Calculated properties

orthorhombic Ag<sub>5</sub>In<sub>3</sub> in Amm2, orthorhombic; vdW-DF-cx; density of electronic states g(E) within roughly 0.4 eV on either side of the Fermi level 0.267 states/eV per atom
rhombohedral In<sub>8</sub>AuPd<sub>6</sub>(11-20) slab in R-3, rhombohedral, slab thickness = 7.8 Å; PBEsol; specific surface energy 1.22 J/m2
tetragonal PbZrO<sub>4</sub> in I4<sub>1</sub>/a, tetragonal; MACE-MPA-0 (machine-learned potential); bulk modulus 144 GPa
cubic InPdRhY(110) slab in F-43m, cubic, slab thickness = 4.7 Å; r2SCAN; specific surface energy 1.01 J/m2
Sr3TiAl2O9 in P-3m1; SG4; density of electronic states g(E) within roughly 0.4 eV on either side of the Fermi level 0.566 states/eV per atom
cubic Al<sub>4</sub>Pt<sub>3</sub>Co in Im-3m, cubic; PET-OMat-S (machine-learned potential); bulk modulus 175 GPa
orthorhombic ZnCu<sub>2</sub>SiS<sub>4</sub> in Pmn2<sub>1</sub>, orthorhombic, Ni at the Zn position (Ni<sub>Zn</sub>), on 1 of 4 sublattice sites; PBEsol; total magnetization of the cell 1.927 μ_B; maximum site-projected spin moment 0.915 μ_B
Fe2CoPt3 in Cmmm, (010) surface, 5.7 Å film; PBEsol; calculated band gap E<sub>g</sub> 0.00 eV
Mg3Y3Pt2Al in P-62m; mBEEF (remark: doubtful: it includes the strain energy of another functional's geometry); E<sub>form</sub> -0.77 eV/atom
rhombohedral Cu<sub>2</sub>LaTlCl<sub>6</sub> in R-3, rhombohedral; PBEsol (remark: doubtful); harmonic average of the effective mass of holes over crystal directions 3.785 m_e
InGa3Al2N6 in R3; r2SCAN; volume 11.7 Å^3/atom
orthorhombic CuSc<sub>3</sub> in Immm, orthorhombic; r²SCAN+D3(BJ); density of electronic states g(E) within roughly 0.2 eV on either side of the Fermi level 0.997 states/eV per atom; Fermi-surface average of v<sub>F</sub> 2.473 10⁵ m/s